compound & space group & system & theory & remark & result \\
\hline
lithium copper mercury germanide (Li$_{4}$CuHgGe$_{2}$) & P$\bar{4}$m2 & - & r²SCAN+rVV10 & - & heat of formation -0.3 eV/atom \\
AlSiCN & Pmn21 & - & HSE06 & - & heat of formation -0.8 eV/atom \\
As$_{2}$Cl$_{2}$Zn & R$\bar{3}$m & - & Meep, on r²SCAN with the gap of HSE06 & - & wire-grid polarisation extinction ratio for 193 nm light 33.3 dB; transmission of the wire grid at 193 nm 27 % \\
(301) rutile chromium dioxide surface & - & - & r2SCAN & - & surface formation energy 1.1 J/m^2 \\
As$_{2}$GaInSZn & Cm & - & r2SCAN & - & calculated bandgap 0.9 eV \\
Hg$_{2}$PoSe & Cmmm & - & r²SCAN+rVV10 & - & net magnetic moment μ 0.0 μ_B/atom \\
(31$\bar{1}$) B$_{5}$GeSi surface & Cm & - & r²SCAN+rVV10 & may be polar & surface formation energy 2.4 J/m^2 \\
stannite Cu$_{2}$SiTe$_{4}$Zn & I$\bar{4}$2m & temperature: 600, bands: hse06, carriers: holes, doping: 19 & phonons at Γ and the response to a field (r²SCAN+rVV10) & - & static dielectric constant used in AMSET 12.6; effective PO phonon energy ħω_PO 25 meV \\